{"compound": "MgV₂O₆(001)/CuInSe₂(110) heterointerface", "method": "r2SCAN+rVV10 with HSE06 band edges", "barrier height for holes going from MgV₂O₆ to CuInSe₂ [eV]": -2.49, "barrier height for electrons going from CuInSe₂ to MgV₂O₆ [eV]": 0.754}
{"compound": "NiF₂(100)/InGaSb₂(100) [zincblende (110)] heterointerface", "method": "r2SCAN+rVV10 with HSE06 band edges", "barrier height for holes going from NiF₂ to InGaSb₂ [eV]": -3.77, "barrier height for electrons going from InGaSb₂ to NiF₂ [eV]": 2.10}
{"compound": "RbErO₂(0001)/PtS₂(0001) heterointerface", "method": "r2SCAN+rVV10 with HSE06 band edges", "remark": "4f levels left out", "barrier height for holes going from RbErO₂ to PtS₂ [eV]": -0.00602, "barrier height for electrons going from PtS₂ to RbErO₂ [eV]": 3.88}
{"compound": "hexagonal ZnS(10-10) [4H polytype]/Ag₂ZnSiS₄(010) heterointerface", "method": "r2SCAN+rVV10 with HSE06 band edges", "barrier height for holes going from ZnS to Ag₂ZnSiS₄ [eV]": -0.103, "barrier height for electrons going from Ag₂ZnSiS₄ to ZnS [eV]": 0.359}
{"compound": "cubic ZnS(110)/OsAs₂(010) heterointerface", "method": "r2SCAN+rVV10 with HSE06 band edges", "barrier height for holes going from ZnS to OsAs₂ [eV]": -0.815, "barrier height for electrons going from OsAs₂ to ZnS [eV]": 1.34}
{"compound": "PbI₂(0001) [4H polytype]/RbSmS₂(10-14) heterointerface", "method": "r2SCAN+rVV10 with HSE06 band edges", "remark": "4f levels left out", "barrier height for holes going from PbI₂ to RbSmS₂ [eV]": -1.28, "barrier height for electrons going from RbSmS₂ to PbI₂ [eV]": -2.17}
{"compound": "Ca₃AsN(100)/SrTiO₃(110) heterointerface", "method": "r2SCAN+rVV10 with HSE06 band edges", "barrier height for holes going from Ca₃AsN to SrTiO₃ [eV]": 3.12, "barrier height for electrons going from SrTiO₃ to Ca₃AsN [eV]": 1.41}
{"compound": "AlF₃(01-12)/AlN(10-10) heterointerface", "method": "r2SCAN+rVV10 with HSE06 band edges", "barrier height for holes going from AlF₃ to AlN [eV]": -4.44, "barrier height for electrons going from AlN to AlF₃ [eV]": 0.661}
{"compound": "SnS₂(0001)/CaMg₂Bi₂(0001) heterointerface", "method": "r2SCAN+rVV10 with HSE06 band edges", "barrier height for holes going from SnS₂ to CaMg₂Bi₂ [eV]": -2.68, "barrier height for electrons going from CaMg₂Bi₂ to SnS₂ [eV]": -0.966}
{"compound": "MoO₃(100)/CuInSe₂(110) heterointerface", "method": "r2SCAN+rVV10 with HSE06 band edges", "barrier height for holes going from MoO₃ to CuInSe₂ [eV]": -2.70, "barrier height for electrons going from CuInSe₂ to MoO₃ [eV]": -0.243}
{"compound": "BAs(111)B/trigonal La₂O₃(0001) heterointerface", "method": "r2SCAN+rVV10 with HSE06 band edges", "barrier height for holes going from BAs to La₂O₃ [eV]": 2.98, "barrier height for electrons going from La₂O₃ to BAs [eV]": -0.543}
{"compound": "P2/c InTaO4(11-1) on P21/c TaON(111), fit 2", "method": "r2SCAN+rVV10 with HSE06 band edges", "barrier height for holes going from InTaO₄ to TaON [eV]": -1.29, "barrier height for electrons going from TaON to InTaO₄ [eV]": 0.993}
{"compound": "SrHfO₃(101)/Ca₂ZnN₂(001) heterointerface", "method": "r2SCAN+rVV10 with HSE06 band edges", "barrier height for holes going from SrHfO₃ to Ca₂ZnN₂ [eV]": -1.95, "barrier height for electrons going from Ca₂ZnN₂ to SrHfO₃ [eV]": 2.19}
{"compound": "P-3m1 Nd2O2Se(01-11) on Pnma Sb2S3(101)", "method": "r2SCAN+rVV10 with HSE06 band edges", "remark": "4f levels left out", "barrier height for holes going from Nd₂O₂Se to Sb₂S₃ [eV]": -0.0552, "barrier height for electrons going from Sb₂S₃ to Nd₂O₂Se [eV]": 1.14}
{"compound": "P63/mmc SrIn2P2(0001) on Fm-3m AgBr(111)", "method": "r2SCAN+rVV10 with HSE06 band edges", "barrier height for holes going from SrIn₂P₂ to AgBr [eV]": 0.274, "barrier height for electrons going from AgBr to SrIn₂P₂ [eV]": -0.668}
{"compound": "P4/nmm LiOH(001) on I-42d MgGeP2(001)", "method": "r2SCAN+rVV10 with HSE06 band edges", "barrier height for holes going from LiOH to MgGeP₂ [eV]": -2.93, "barrier height for electrons going from MgGeP₂ to LiOH [eV]": 1.17}